formula & case & theory & remark & result \\
\hline
Cu on Al sites at the (211) twin boundary in θ-CuAl₂ & antisite coverage of 1 atom per 0.74 nm² & DFT (r2SCAN) & not checked against measurements & Rice-Wang change in work of separation per antisite atom, with the antisite atom at its most stable site on either fracture surface (negative = embrittling) -0.04 eV; change in the work of separation per unit area for an antisite atom at its lowest-energy site on either of the two fracture surfaces -0.01 J/m^2; ΔE_seg (free surface) for an antisite atom moving from a bulk CuAl₂ substitutional site to its lowest-energy site on either fracture surface, negative if bound -0.52 eV \\
Al on a Ni site at the Σ9 (221)[11̄0] symmetric tilt grain boundary of CsCl-structured NiAl & antisite coverage of 1 atom per 0.74 nm² & DFT-PBEsol & not checked against measurements; the cut leaves faces that lie above the crystal's plain ones & Rice-Wang change in work of separation per antisite atom, with the antisite atom at its most stable site on either fracture surface (negative = embrittling) -0.98 eV \\
scandium substituting for aluminum at the Σ3 (112)[11̄0] symmetric tilt grain boundary in L1_2 Al₃Sc & antisite coverage of 1 atom per 1.64 nm² & DFT-PBEsol & not checked against measurements; the cut leaves faces that lie above the crystal's plain ones & embrittling potency per antisite atom in the Rice-Wang model, in the sign convention negative = embrittler and positive = cohesion enhancer, antisite atom not moved from its as-cleaved site 1.18 eV \\
RhAl (CsCl prototype), Σ3 (111)[11̄0] symmetric tilt grain boundary, Rh on Al site & antisite coverage of 1 atom per 0.61 nm² & DFT-PBEsol & not checked against measurements; the fracture surfaces are metastable & embrittling potency per antisite atom in the Rice-Wang model, in the sign convention negative = embrittler and positive = cohesion enhancer, antisite atom not moved from its as-cleaved site 0.45 eV \\
Si substituting for Co at the coincidence interface of B20 CoSi(001) with Ti(0001) & a single antisite atom per 1.15 nm², 6:15 in-plane cell ratio, misoriented by 0°, Ti strained 3.4%/-0.5% & DFT (r2SCAN) & this method missed its lab check; an idealized interface, with no sites tried inside the Ti; the partner has distorted; a lower, rearranged form isn't counted; may not be fully relaxed; the host has moments that may be an artifact; the interface was relaxed in a higher electronic state; the conductor would break within itself first & change in work of separation per antisite atom (Rice–Wang), antisite on the Ti fracture surface, negative for embrittlement -0.78 eV; change in the work of separation per area (antisite atom on the Ti fracture surface) -0.11 J/m² \\
Cu substituting for Al at the coincidence interface of Al-terminated θ-CuAl2(001) with O-terminated α-quartz SiO2(0001) & 1 antisite/1.08 nm², 3:5 surface-cell match, twist angle 15°, strain in SiO₂ of 3.5% and -0.4% & DFT-PBEsol & the same calculation in r2SCAN missed its lab check; an idealized interface, with no sites tried inside the SiO2; the partner has distorted; a lower structure may exist; the conductor would break within itself first; the fracture surfaces are metastable; the bare oxygen-rich face may have a lower form & Rice–Wang strengthening energy per antisite atom on the CuAl₂ fracture surface (positive if strengthening, negative if embrittling) 0.12 eV \\
Si substituting for Co at the coincidence interface of B20 CoSi(001) with Ta-terminated WC-type TaN(0001) & 1 antisite/1.54 nm², 8:21 surface-cell match, twist angle 0°, strain in TaN of -0.5% and -1.5% & DFT-PBEsol & the same calculation in r2SCAN missed its lab check; an idealized interface, with no sites tried inside the TaN; the interface was relaxed in a higher electronic state; the conductor would break within itself first & Rice–Wang strengthening energy per antisite atom on the TaN fracture surface (positive if strengthening, negative if embrittling) -0.62 eV \\
Ni substituting for Si at the coincidence interface of Pnma NiSi(010) with two sheets of graphene & area per antisite: 1.13 nm², matched surface cells: 4:21, rotation: 12.6°, graphene strain: 2.4% and 1% & r2SCAN+rVV10 & the same calculation in r2SCAN missed its lab check; an idealized interface, with no sites tried inside the graphene & Rice–Wang strengthening energy per antisite atom on the NiSi fracture surface (positive if strengthening, negative if embrittling) 0.03 eV; change in the ideal work of separation per unit area, antisite on the NiSi fracture surface 0.00 J/m^2 \\